DFT results

cubic barium calcium tungstate
functional: r2SCAN+U
magnetic moment: 0.00 μB per atom

Sc16GaGe7Se32 [P-43m]
functional: GGA-PBEsol
magnetic moment: 0.00 μB per atom